We ran r²SCAN ΔSCF on r²SCAN+rVV10 geometries on an O atom (in C2H4O; bonded to C, and to Si of the surface) of reacted MeCHO (turned into C3H7O (with CH3 from the slab, on Si)) on amorphous SiO₂ with surface densities of 2.1 OSi(CH3)3 and 2.1 OH per nm² (coverage = 0.69/nm2) (remark: its lab check passed, but had no case like this; one small patch, and a learned potential made the glass; the surface is metastable, as it has a lower form; other products may be lower) and found that its O 1s binding energy (referenced to the vacuum level of the adsorbate-free surface, calibrated to one measured line) is 536.57 eV, its O 1s core-level shift with respect to the substrate line is -1.01 eV, its initial-state contribution to the O 1s core-level shift relative to the substrate peak is -0.99 eV and its final-state component of the O 1s CLS (referenced to the substrate line) is -0.02 eV. We ran r²SCAN ΔSCF on r²SCAN+rVV10 geometries on a surface O atom (bonded to H and 2 Hf; accepting an H bond from O, donating an H bond to Cl; 0.3 Å below the adsorbate-free surface's top heavy atom) beside reacted HCl (split into Cl (on Hf) and H (on O)) on aminated m-HfO₂(001) with 3.8 bridging NH₂/nm² and 3.8 bridging OH/nm² (coverage = 0.95/nm2) (remark: its lab check passed, but had no case like this; the surface is metastable, as it has a lower form; other products may be lower) and found that its O 1s binding energy (referenced to the vacuum level of the adsorbate-free surface, calibrated to one measured line) is 536.48 eV, its O 1s core-level shift with respect to the substrate line is 1.77 eV, its initial-state contribution to the O 1s core-level shift relative to the substrate peak is 0.87 eV and its final-state component of the O 1s CLS (referenced to the substrate line) is 0.90 eV. We ran r²SCAN ΔSCF on r²SCAN+rVV10 geometries on a surface O atom (bonded to 2 H and Zn; donating an H bond to Cl, donating an H bond to O; 0.6 Å above the adsorbate-free surface's top heavy atom) beside reacted HCl (split into Cl (on Zn) and H (on O)) on (0001)-oriented wurtzite-phase ZnO, surface-hydroxylated to 5.6 bridging OH groups/nm² (coverage = 0.92/nm2) (remark: its lab check passed, but had no case like this; the slab has an unscreened polarization field; the slab's own field lowers the top's lines by roughly 0.2 eV against the substrate's; other products may be lower) and found that its O 1s binding energy (referenced to the vacuum level of the adsorbate-free surface, calibrated to one measured line) is 536.35 eV, its O 1s core-level shift with respect to the substrate line is 3.08 eV and its initial-state contribution to the O 1s core-level shift relative to the substrate peak is 1.27 eV. We ran HSE06 ΔSCF on r²SCAN+rVV10 geometries on an O atom (in C6H14AlO2; bonded to C and Al; accepting an H bond from O; one of 2 alike) of the adsorbed product of the step O-H* + Al(OiPr)3 → O-Al(OiPr)2* + iPrOH on hydroxylated α-Al₂O₃(0001) (15.3 bridging OH/nm²) (coverage = 0.73/nm2) (remark: its lab check passed, but had no case like this; the product may have lower forms) and found that its O 1s binding energy (referenced to the vacuum level of the adsorbate-free surface, calibrated to one measured line) is 534.69 eV and its O 1s core-level shift with respect to the substrate line is 0.54 eV. When a surface O atom (bonded to 3 Zr, and to Ti of the adsorbate; 0.4 Å below the adsorbate-free surface's top heavy atom) beside intact adsorbed Ti(NMe2)4 on bare monoclinic ZrO2(-111) (coverage 0.75 per nm²) is calculated with PBEsol ΔSCF on r²SCAN+rVV10 geometries (remark: its lab check passed, but had no case like this), the O 1s binding energy (referenced to the vacuum level of the adsorbate-free surface, calibrated to one measured line) is 535.07 eV and the O 1s core-level shift with respect to the substrate line is -0.27 eV. When a surface O atom (bonded to 2 Ti, and to Si of the adsorbate; 1.1 Å below the adsorbate-free surface's top heavy atom) beside intact adsorbed trisilylamine on (001)-oriented anatase TiO₂ after surface hydroxylation (4.7 × 10¹⁴ terminal OH groups/cm²) (coverage = 0.78/nm2) is calculated with HSE06 ΔSCF on r²SCAN+rVV10 geometries (remark: its lab check passed, but had no case like this; the real surface's full reconstruction is left out), the O 1s binding energy (referenced to the vacuum level of the adsorbate-free surface, calibrated to one measured line) is 536.60 eV and the O 1s core-level shift with respect to the substrate line is 0.84 eV.